| crystal | system | theory | remark | result |
|---|---|---|---|---|
| (101)-oriented alpha-cristobalite SiO2 with 4.9 Q3 Si-OH surface sites per nm² | band of the O-H stretch of hydrogen-bonded OH bonded to Si (the higher in wavenumber of 2 such; one mode per cell) at the reacting site before the step O-Mo(NMe2)3* → O-MoH(NMe2)2* + MeN=CH2 (earlier: Mo(NMe2)4 binds at O-H and loses NMe2 as HNMe2), 1.6 nm² cell | DFT-PBEsol | not checked against measurements | infrared intensity I_⊥ (per cell, field perpendicular to the surface plane) 15 km/mol |
| β-phase Si3N4 (0001) surface with areal densities of 6.0 NH2/nm² and 6.0 NH/nm² | band of the scissor of NH2 bonded to Si (mixed with the scissor of NH2 bonded to Hf and Si; one mode per cell) at the reacting site after the step N-H* + N-HfCl3* → (N)2HfCl2* + HCl (earlier: HfCl4 binds at N-H and loses Cl as HCl), 1.5 nm² cell | DFT-PBEsol | not checked against measurements; another conformer than in r2SCAN+rVV10; the product may have lower forms; rough, from few k-points | integrated IR absorption intensity per cell, summed over both in-plane polarisations 40 km/mol |
| otherwise H-covered Si(110) | band of the Si-C stretch of CH3 bonded to Si (mixed with the wag of SiH2 bonded to C and Si; one mode per cell) at the reacting site before the step SiH2CH3* → SiH* + CH4(g) (at two bonded surface atoms (Si-SiH2CH3 and Si-H)), 1.3 nm² cell | r2SCAN+rVV10 | not checked against measurements | infrared intensity I_⊥ (per cell, field perpendicular to the surface plane) 19 km/mol |
| hydroxylated α-Al2O3(0001) slab bearing 15.3 bridging OH per square nanometer of surface | band of the bend of OH bonded to two Al (mixed with the bend of OH bonded to two Al and Mo; the 2nd highest in wavenumber of 3 such; 5 modes per cell) at the reacting site after the step O-H* + O-MoF5* → (O)2MoF4* + HF (earlier: MoF6 binds at O-H and loses F as HF), 1.4 nm² cell | DFT-PBEsol | not checked against measurements; the product may have lower forms; rough, from few k-points | integrated IR absorption intensity per cell, summed over both in-plane polarisations 810 km/mol |